CsRbBr2Cl4 (R-3m)
functional: optB88-vdW
calculated band gap: 2.47 eV

HfZr$_{3}$Mo$_{2}$Ge$_{4}$ (#38)
functional: DFT-r2SCAN
calculated band gap: 0.00 eV

Cs3ScF6 (Fm-3m), on the lattice of Rb3ScF6
functional: DFT-HSE06
calculated band gap: 8.53 eV

C14H10 (P21), at 3 GPa
functional: DFT (LDA)
calculated band gap: 2.51 eV

Ga$_{2}$B$_{4}$N$_{5}$P (#156)
functional: rev-vdW-DF2
calculated band gap: 0.00 eV

Cd$_{7}$STe$_{6}$ (#160), +0.5% equibiaxial strain in (0001)
functional: optPBE-vdW
calculated band gap: 0.34 eV

AuBiTe (#15), biaxially strained by +2.4% in the (001) plane, cell otherwise fixed
functional: PBEsol0
calculated band gap: 0.93 eV

Ca$_{3}$Fe$_{2}$O$_{5}$F$_{2}$ (#139)
functional: DFT-r2SCAN
calculated band gap: 0.00 eV